DFT results

[PBE+D3(BJ)] SSeZn2 [#160], (11-20) surface plane, 3.9 Å thin film (remark: doubtful: it includes the strain energy of another functional's geometry): surface energy = 0.50 J/m2
[DFT (PBE)] rock-salt NY, (110) surface plane, 10.4 Å thin film: surface energy = 2.09 J/m2
[DFT (PBEsol)] LuF3 [P-3m1], (10-10) surface, 16.5 Å film (remark: doubtful): surface energy = 0.39 J/m2
[r2SCAN meta-GGA] tetragonal S2Si [#122], (110) surface plane, 13.6 Å thin film: surface energy = 0.67 J/m2